Simulation summary

BaAuAs (space group P-6m2, hexagonal)
functional: r²SCAN-L
volume: 27.8 Å³ per atom

Mg3BN3 (space group P63/mmc), +1.5% uniaxial strain along [1-100]
functional: r2SCAN meta-GGA
static permittivity: 8.8

AlBN2 (space group Pmn21, orthorhombic), -1.5% biaxial strain in the (001) plane
functional: r2SCAN meta-GGA
remark: without LO-TO splitting
top optical phonon: 1038 cm⁻¹

NbZrW (space group Imma)
functional: r²SCAN+SOC
theoretical band gap: 0.00 eV